Calculated properties

- (101) face of alpha-cristobalite SiO2 carrying 4.9 hydroxyls per square nanometre as single silanols, C atom (in C4H10InO3; bonded to 2 H, O and C) of the adsorbed product of the step O-InEt2* + O3 → O-InEt(OOOEt)* (earlier: InEt3 binds at O-H and loses Et as C2H6), at a coverage of 0.61/nm²: HSE06 ΔSCF on r2SCAN+rVV10 geometries (remark: not checked against measurements; the product may have lower forms) core-level C 1s binding-energy shift (relative to C bonded to 3 H and C in gaseous InEt3) 1.71 eV